Calculated properties

* Ca3Ag2Ga in P4/mmm, Ca-site La (next to 8 Ag), x_La = 3.7%: r2SCAN meta-GGA lattice constant a 3.632 Å, lattice constant c 11.33 Å, mean distance from the doped site to its 8 nearest neighbours 3.212 Å, change in volume per atom 0.543 %
* MnNi6Zn in P4/mmm, Zn-site Cu, sublattice concentration 1/4: DFT (PBEsol) lattice constant a 4.970 Å, lattice constant c 3.488 Å, mean distance from the doped site to its 12 nearest neighbours 2.473 Å, change in volume per atom -0.268 %
* Sc2Sn3Bi in I41/amd: r2SCAN meta-GGA lattice constant a 4.308 Å, lattice constant c 31.93 Å
* NbReS4 in P-1, Nb-site vanadium, sublattice concentration 1/6: r²SCAN+D3(BJ) (remark: doubtful: the cells may differ in a second way, such as a distortion that only some of them made, so their differences needn't come from the stated change) lattice constant a 6.365 Å, lattice constant b 6.582 Å, lattice constant c 6.561 Å, change in volume per atom -0.902 %
* Ge3Si2C3 in Fmm2: HSE06 hybrid DFT lattice constant a 6.690 Å, lattice constant b 6.768 Å, lattice constant c 9.400 Å
* FeAl in Pm-3m, Au substituting for Fe, 1 in 16: r2SCAN meta-GGA (remark: doubtful) lattice constant a 2.899 Å, mean distance from the doped site to its 8 nearest neighbours 2.602 Å, change in volume per atom 5.148 %
* ZrRhCuZn in F222: r2SCAN meta-GGA lattice constant a 5.682 Å, lattice constant b 5.684 Å, lattice constant c 7.506 Å, density 8.852 g/cm³, mean distance to the nearest neighbour 2.749 Å, mean distance from Zr to its 12 nearest neighbours 2.780 Å
* AgInSe2 in R-3m, Se-site Bi, sublattice concentration 1/26: DFT (PBEsol) lattice constant a 3.954 Å, lattice constant c 19.43 Å, mean distance from the doped site to its 6 nearest neighbours 2.952 Å, change in volume per atom 1.119 %
* ScBiSe3 in P21/m: r2SCAN meta-GGA lattice constant a 6.759 Å, lattice constant b 4.000 Å, lattice constant c 10.71 Å, density 5.753 g/cm³, mean distance to the nearest neighbour 2.732 Å, β of the conventional cell 102.0 °
* BaGe6 in P21/m: r2SCAN meta-GGA lattice constant a 4.767 Å, lattice constant b 12.52 Å, lattice constant c 5.911 Å
* Ga7P3As4 in Imm2: r2SCAN meta-GGA lattice constant a 3.943 Å, lattice constant b 3.943 Å, lattice constant c 38.98 Å
* γ′-Ni3Al, Al-site Ge, x_Ge = 11.1%: DFT (PBEsol) lattice constant a 3.520 Å, mean distance from the doped site to its 12 nearest neighbours 2.484 Å, change in volume per atom 0.058 %
* IrNi2InB in P2/m, B-site Ga, sublattice concentration 1/6: DFT (PBEsol) lattice constant a 3.988 Å, lattice constant b 3.974 Å, lattice constant c 4.123 Å, mean distance from the doped site to its 6 nearest neighbours 2.396 Å, change in volume per atom 3.744 %
* TiZn2Al5 in P-1: r2SCAN meta-GGA lattice constant a 3.860 Å, lattice constant b 3.899 Å, lattice constant c 8.680 Å, density 4.108 g/cm³, mean distance to the nearest neighbour 2.629 Å, mean distance from Ti to its 12 nearest neighbours 2.800 Å
* Sc2HfGa in P4/mmm: r2SCAN meta-GGA lattice constant a 3.231 Å, lattice constant c 8.038 Å, density 6.692 g/cm³, mean distance to the nearest neighbour 2.981 Å, shortest distance between two atoms 2.917 Å
* Pt2Te3 in R-3m, Pt-site Ni (next to 6 Te), sublattice concentration 1/16: r2SCAN meta-GGA lattice constant a 4.011 Å, lattice constant c 53.07 Å, mean distance from the doped site to its 6 nearest neighbours 2.621 Å, change in volume per atom -0.608 %
* Cu2CdGeSe3Te in Cm, Te-site Bi, sublattice concentration 1/4: r2SCAN meta-GGA lattice constant a 8.369 Å, lattice constant b 8.263 Å, lattice constant c 7.015 Å, mean distance from the doped site to its 4 nearest neighbours 2.710 Å, change in volume per atom 0.545 %
* Bi5Se8 in F-43m, Se-site P (4-fold site), x_P = 12.5%: r2SCAN meta-GGA lattice constant a 11.92 Å, mean distance from the doped site to its 4 nearest neighbours 2.834 Å, change in volume per atom -3.800 %
* In2SeS in P63mc, Sn substituting for In (site 1 of 4), 1 in 24: r²SCAN+D3(BJ) lattice constant a 3.957 Å, lattice constant c 33.21 Å, mean distance from the doped site to its 4 nearest neighbours 2.773 Å, change in volume per atom 0.561 %
* Ca3PtGa3Sn2 in P31m, Bi substituting for Sn, 1 in 6: r2SCAN meta-GGA lattice constant a 7.295 Å, lattice constant c 4.438 Å, mean distance from the doped site to its 9 nearest neighbours 3.121 Å, change in volume per atom 1.060 %
* Fr5HF4 in I4/m: HSE06 hybrid DFT lattice constant a 9.905 Å, lattice constant c 6.267 Å, density 6.440 g/cm³, mean distance to the nearest neighbour 3.098 Å, shortest distance between two atoms 3.089 Å
* Mg2TiGa in P4/mmm, Ta substituting for Ti, 1 in 8: r2SCAN meta-GGA lattice constant a 4.052 Å, lattice constant c 4.324 Å, mean distance from the doped site to its 12 nearest neighbours 2.923 Å, change in volume per atom -0.221 %
* anorpiment (As2S3) in P-1, Br substituting for S (site 5 of 6), 1 in 24: r²SCAN+D3(BJ) lattice constant a 5.779 Å, lattice constant b 8.793 Å, lattice constant c 10.52 Å, mean distance from the doped site to its 2 nearest neighbours 2.886 Å, change in volume per atom 1.250 %
* Zr2TiRuN4 in P21/m: r2SCAN meta-GGA lattice constant a 5.172 Å, lattice constant b 3.221 Å, lattice constant c 10.43 Å
* CdHgOSe in Pca21: DFT (PBEsol) lattice constant a 6.690 Å, lattice constant b 7.917 Å, lattice constant c 6.386 Å
* In3Al5PAs7 in Pm: r2SCAN meta-GGA lattice constant a 7.115 Å, lattice constant b 4.109 Å, lattice constant c 13.61 Å
* YIr2 in P63/mmc, Y-site Ta, x_Ta = 8.33%: r2SCAN meta-GGA lattice constant a 5.316 Å, lattice constant c 8.654 Å, mean distance from the doped site to its 16 nearest neighbours 3.103 Å, change in volume per atom -0.890 %
* CuAlSSe in I212121, Al-site Zn, x_Zn = 25%: r2SCAN meta-GGA lattice constant a 5.419 Å, lattice constant b 5.428 Å, lattice constant c 10.86 Å, mean distance from the doped site to its 4 nearest neighbours 2.378 Å, change in volume per atom 0.283 %
* Sc5Pd4Ge6 in C2/m: r2SCAN meta-GGA lattice constant a 13.93 Å, lattice constant b 9.773 Å, lattice constant c 4.031 Å
* ordered In0.25Ga0.75Se0.5S0.5 in P-3m1, Ga-site Al (next to 1 Ga and 3 Se), sublattice concentration 1/18: r²SCAN+D3(BJ) lattice constant a 3.725 Å, lattice constant c 32.18 Å, mean distance from the doped site to its 4 nearest neighbours 2.433 Å, change in volume per atom 0.056 %
* PdAu5In2 in Pbam, In-site Ag, sublattice concentration 1/8: r2SCAN meta-GGA lattice constant a 5.879 Å, lattice constant b 11.65 Å, lattice constant c 4.165 Å, mean distance from the doped site to its 12 nearest neighbours 2.922 Å, change in volume per atom -0.633 %
* Ni2In3 in P-3m1, Ni-site Sc, x_Sc = 8.33%: r2SCAN meta-GGA lattice constant a 4.433 Å, lattice constant c 5.362 Å, mean distance from the doped site to its 11 nearest neighbours 2.860 Å, change in volume per atom 3.722 %